When hexagonal B4MoTi in P6/mmm, No. 191 is calculated with DFT (PBEsol), the E_form is -0.75 eV per atom.
When tetragonal Al2Au2Pa in I4/mmm, No. 139 is calculated with DFT (PBEsol), the E_form is -0.45 eV per atom.
When orthorhombic Li2P2Rh in Cmc21, No. 36 is calculated with r2SCAN meta-GGA, the E_form is -0.83 eV per atom.
When tetragonal Cu2LiSi2 in I4/mmm, No. 139 is calculated with DFT (PBEsol), the E_form is -0.11 eV per atom.
We ran r2SCAN meta-GGA on trigonal LiPt3Sn2 in P-3m1, No. 164 and found that its E_form is -0.58 eV per atom.
When trigonal potassium hexachloroplumbate (K2PbCl6) in P-3, No. 147 is calculated with r²SCAN+rVV10, the E_form is -1.57 eV per atom.
When cubic PrPtSb in F-43m, No. 216 is calculated with r2SCAN meta-GGA, the E_form is -1.27 eV per atom.
We ran DFT (PBEsol) on orthorhombic Ac2CuRbS3Se in Cmcm, No. 63 and found that its E_form is -1.64 eV per atom.
When orthorhombic Lu2PbRh2 in Cmmm, No. 65 is calculated with DFT (PBEsol), the E_form is -0.68 eV per atom.
We ran r²SCAN+U on cubic AgF6FeK2 in Fm-3m, No. 225 and found that its E_form is -2.56 eV per atom.
We ran r²SCAN+rVV10 on tetragonal K4Na2O in I4/mmm, No. 139 and found that its E_form is -0.47 eV per atom.
We ran r2SCAN meta-GGA on hexagonal AsNiPTb2 in P63/mmc, No. 194 and found that its E_form is -1.51 eV per atom.
We ran HSE06 hybrid DFT on rhombohedral magnesium metagermanate (MgGeO3) in R-3c, No. 167 and found that its E_form is -2.06 eV per atom. Experimentally, MgGeO3 (phase not stated) has a formation enthalpy of -1208.3 kJ/mol, or -2.5046 eV/atom (298 K).
When trigonal KLi3P in P-3m1, No. 164 is calculated with r²SCAN+rVV10, the E_form is -0.53 eV per atom.
When orthorhombic potassium iodate (KIO3) in Pna21, No. 33 is calculated with r²SCAN+rVV10, the E_form is -1.05 eV per atom. When KIO3 (P1) is measured, the formation enthalpy is -1.05 eV/atom (298 K).
We ran r²SCAN+rVV10 on hexagonal lead telluride (PbTe) in P63/mmc, No. 194 and found that its E_form is -0.48 eV per atom. Experiment gives PbTe (Fm-3m) a formation enthalpy of -70.7 kJ/mol (298 K).